Computed values

adsorbed SiBr4 on amorphous Al2O3 at an OH coverage of 7.2 groups per nm² (coverage 0.90 per nm², reacted: split into SiOHBr3 (with OH from the surface, unbound) and Br (on Al), 1 Br-Si bond opened) was studied in ωB97M-V//r2SCAN+rVV10 (remark: not checked against measurements; one small patch, and a learned potential made the glass; the surface is metastable, as it has a lower form; other products may be lower), where its reactive adsorption energy from the gas (negative if exothermic) equals -1.73 eV. Within PBE0-D3(BJ)//ωB97X-D3(BJ), the dipolar dissociation (DD) channel e⁻ + RuHF → F⁻ + [RuH]⁺ + e⁻ (gas phase) (remark: not checked against measurements; a ground state's spin is unsure) is found to have a thermochemical threshold energy at 0 K of 9.35 eV. Within r²SCAN, an In atom (with a share of the trapped electrons; neighbours O at 2.19, 2.19, 2.25, 2.25 and 2.28 Å; nearest metal Zn at 3.01 Å; 3.05 Å from the defect) at interstitial H (charge -1; as a hydroxyl; nearest metals Ga at 2.3 Å, Zn at 2.4 Å, Zn at 2.7 Å, Zn at 2.8 Å and In at 3.0 Å) in amorphous In-Ga-Zn-O (In:Ga:Zn = 1:3:6) (remark: a learned potential made the glass; metals trap two of the electrons, and in HSE06 such forms are almost never as stable as charge +1) is found to have a gain of s electrons in the atom's sphere (relative to the same atom without the defect) of 0.08. Within r2SCAN molecular dynamics, the recoil ejection of Mo from the surface of surface obtained by adding 4.8 H atoms per nm² to bare Mo(110) (kick along the outward normal to the Mo atom, which has 10 Mo-Mo and 2 Mo-H bonds to the surface and lies 1.10 Å below the highest atom, 0.84 nm² cell at 0 K, one trajectory after a recoil of 8.122 eV) is found to have a gain in potential energy (at 139.39 fs) of 7.00 eV and a gain in potential energy (at 181.19 fs) of 7.19 eV. Within r²SCAN, a phosphorus–oxygen defect pair (P_Si–O_i) in α-quartz SiO2 (P3221) (net charge +1 e) is found to have a Bader charge of Si (one atom 3.1 Å from the defect's centre) of 3.23 e, a Bader charge of Si (one atom 3.2 Å from the defect's centre) of 3.23 e, a Bader charge of O (mean over 2 atoms 3.3 Å from the defect's centre) of -1.61 e, a Bader charge of Si (one atom 3.4 Å from the defect's centre) of 3.23 e, a Bader charge of O (mean over 2 atoms 3.6 Å from the defect's centre) of -1.62 e and a Bader charge of O (one atom 3.9 Å from the defect's centre) of -1.61 e. Within optB88-vdW//rev-vdW-DF2, SiCl2 adsorbed on Si-terminated PtSi(011) (axes b < a < c) (remark: the same calculation in rev-vdW-DF2 missed its lab check on binding energies) is found to have a harmonic free energy of adsorption at 10 Pa (200 °C) of -0.78 eV, a harmonic free energy of adsorption at 10 Pa (300 °C) of -0.53 eV and a harmonic free energy of adsorption at 10 Pa (400 °C) of -0.27 eV. the gas-phase reaction Si(CH3)3(OCH3) + Si(OOH)(OSiH3)3 → Si(CH3)3(OOSi(OSiH3)3) + CH3OH (second reactant: a molecular model of a hydroperoxide; surface modeled: silica) was studied in transition-state theory with Eckart tunneling on PW6B95-D3(BJ)//ωB97X-D3(BJ) (remark: not checked against measurements), where its log10 of the rate constant in cm³ molecule⁻¹ s⁻¹ (100 °C, high-pressure limit) equals -29.4, its log10 of the rate constant in cm³ molecule⁻¹ s⁻¹ (200 °C, high-pressure limit) equals -27.0, its log10 of the rate constant in cm³ molecule⁻¹ s⁻¹ (300 °C, high-pressure limit) equals -25.3 and its log10 of the rate constant in cm³ molecule⁻¹ s⁻¹ (400 °C, high-pressure limit) equals -24.2. An In atom (bonded to 6 O; 2.96 Å from the defect) at interstitial H (charge -1; as a hydroxyl; nearest metals Ga at 2.3 Å, Zn at 2.5 Å, Zn at 2.6 Å, In at 3.0 Å and Zn at 3.1 Å) in amorphous InGaZnO4 generated with a cooling rate of 3 K/ps was studied in r²SCAN (remark: such values missed their lab check, which had only other elements; a learned potential made the glass; it may ionize in a larger cell; metals trap two of the electrons, and in HSE06 such forms are almost never as stable as charge +1), where its quadrupole coupling C_Q of ¹¹⁵In equals -246 MHz and its field-gradient asymmetry η equals 0.57.